Within r2SCAN+rVV10, the band of the symmetric N-H stretch of NH2 bonded to Si (4 modes per cell) at the reacting site before the step N-H* + MoO2Cl2 → N-MoO2Cl* + HCl on Si(100)-2×1 saturated with one NH2 and one H per dimer (NH2 groups aligned on one side of the row) (simulation cell of 1.2 nm²) is found to have a mean bond length ⟨r⟩ of the stretching bonds of 1.014 Å and a Cartesian interatomic force constant along the bond of 41.3 eV/Å².
Within rev-vdW-DF2, the band of the antisymmetric N-H stretch of hydrogen-bonded NH2 bonded to Si (one mode per cell) at the reacting site after the step N-H* + Hf(MeCp)2Me(OMe) → N-Hf(MeCp)2(OMe)* + CH4 on β-Si3N4(0001) functionalized with NH2 at 6.0/nm² and NH at 6.0/nm² (simulation cell of 1.5 nm²) (remark: the product may have lower forms) is found to have a mean bond length ⟨r⟩ of the stretching bonds of 1.020 Å.
Within DFT (PBEsol), the band of the antisymmetric C-H stretch of CH2 bonded to C and Si (mixed with the antisymmetric C-H stretch of CH2 bonded to two C; one mode per cell) at the reacting site after the step O-H* + Si(nPr)(OMe)3 → O-Si(nPr)(OMe)2* + MeOH on α-cristobalite SiO2(101) with 4.9 single silanols per nm² (1.6 nm² cell) (remark: the product may have lower forms) is found to have a mean bond length ⟨r⟩ of the stretching bonds of 1.108 Å.
Within r2SCAN+rVV10, the band of the symmetric C-H stretch of CH3 bonded to N (2 modes per cell) at the reacting site after the step O-H* + SiMe2(NMe2)2 → O-SiMe2(NMe2)* + HNMe2 on hydroxylated (-111)-oriented monoclinic HfO2 surface with 2.3 × 10¹⁴ terminal and 2.3 × 10¹⁴ bridging OH per cm² (simulation cell of 1.3 nm²) (remark: the product may have lower forms) is found to have a mean bond length ⟨r⟩ of the stretching bonds of 1.096 Å and a Cartesian interatomic force constant along the bond of 28.9 eV/Å².